Calculated properties

formula	space group	functional	remark	result
W₂Ru₅AlB₂ (tungsten ruthenium aluminum boride)	P4/mbm	r2SCAN	-	states at the Fermi level per eV per atom of its element (W 5d) 0.31; states at the Fermi level per eV per atom of its element (Ru 4d) 0.22; states at the Fermi level per eV per atom of its element (Al 3p) 0.051; states at the Fermi level per eV per atom of its element (B 2p) 0.047
intermetallic ZrRhIr	P6₃/mmc	r2SCAN	-	unscreened plasma energy of free electrons 4.43 eV; least unscreened plasma energy over polarisations 3.76 eV; lowest plasmon 10.21 eV; sunlight absorbed by an opaque piece 44 %; daylight through a 10 nm film 16 %; width of hyperbolic range 0.00 eV
ScGeTe	P4/nmm	r2SCAN	-	absorption of a small sphere in water (400 to 700 nm) 16 μm²/μm³; absorption of a small sphere in water (700 to 1350 nm) 7.7 μm²/μm³
intermetallic Ca₂MgAu₇	P4̄m2	r2SCAN	-	permittivity at 633 nm (ε1) -7.2; permittivity at 633 nm (ε2) 11
Ca2TaMoO6	P21/m	r²SCAN+U	-	mean Bader charge (Ca) 1.60 e; mean Bader charge (Ta) 2.97 e; mean Bader charge (Mo) 1.98 e; mean Bader charge (O) -1.36 e
NiCr₃P₆O₂₄	P1	r²SCAN+U	-	nearest neighbours (P–O) 1.51 Å; nearest neighbours (Cr–O) 1.80 Å; nearest neighbours (Ni–O) 1.89 Å
SnBiSb2	P4/mmm	r²SCAN+rVV10	-	field gradient Vzz (Bi) 0.58 ×10²¹ V/m²; field gradient's asymmetry (Bi) 0.00; quadrupole coupling size (Bi) 5.89 MHz; highest NQR line (Bi) 0.981 MHz
Ni₃PtTe₈ (nickel platinum telluride)	C2/m	r²SCAN+rVV10	metallic, and in good metals electrons carry most of the heat	bulk over shear modulus 1.87; longitudinal sound speed 3.38 km/s; transverse sound speed 1.89 km/s; mean sound speed 2.10 km/s; Debye temperature 219 K; minimum lattice thermal conductivity 0.49 W/(m K)
Ba₂Zn₃Al₄Si (barium zinc aluminum silicide)	P4̄m2	r2SCAN	-	interband ε2 (3 eV) 16; interband ε2 (5 eV) 5.6
PbS₂ (lead(IV) sulfide)	Pnnm	r²SCAN + spin-orbit coupling	-	valence spin splitting 0.00 meV; valence spin splitting coefficient α 0.00 eV Å; conduction spin splitting 0.00 meV; conduction spin splitting coefficient α 0.00 eV Å
NaTlCeS₃ (sodium thallium cerium sulfide)	P2₁/m	r²SCAN+rVV10 shifted to the HSE06 gap	-	refractive index at long wavelengths 2.70; electronic permittivity 7.28; refractive index at 589 nm 3.08; birefringence at long wavelengths 0.156; birefringence at 589 nm 0.271; onset of direct absorption at 1 per μm 1.62 eV
In₂VBr₅ (indium vanadium bromide)	Fmm2	r²SCAN+U+rVV10	-	quadrupole coupling size (V) 12.7 MHz; highest NQR line (V) 2.59 MHz